DFT results

We ran SG4 on the CsScGeBr6(11-20) surface (P312, No. 149) (film 7.0 angstroms in thickness) (remark: doubtful: it includes the strain energy of another functional's geometry) and found that its E_surf is 0.1 J m-2.

We ran vdW-DF-C09 on the ZrMnGe(010) surface (Pnma, No. 62) (film 7.4 angstroms in thickness) (remark: doubtful: it includes the strain energy of another functional's geometry) and found that its E_surf is 2.5 J m-2.

When the (100) surface of CsAgCl2 (P4/nmm) (9.9 Å film) is calculated with HSEsol (remark: doubtful: it includes the strain energy of another functional's geometry), the E_surf is 0.2 J m-2.

When the (101) surface of Mg4ZnIn5 (P4/mmm) (12.6 Å film) is calculated with PET-MAD-S 1.6 (machine-learned potential), the E_surf is 0.6 J m-2.

When the Pd7AlGe2(100) surface (I4/mmm, No. 139) (film 4.0 angstroms in thickness) is calculated with r2SCAN, the E_surf is 1.4 J m-2.

We ran PBEsol on the HfTiNb2Ge2(100) surface (I4mm, No. 107) (film 5.7 angstroms in thickness) and found that its E_surf is 2.4 J m-2.

When the TiRuO4(001) surface (P2_1/c, No. 14) (film 4.9 angstroms in thickness) is calculated with r2SCAN, the E_surf is 1.4 J m-2.

When the WNi3Zn2(101) surface (P4/mmm, No. 123) (film 7.7 angstroms in thickness) is calculated with PBEsol, the E_surf is 2.5 J m-2.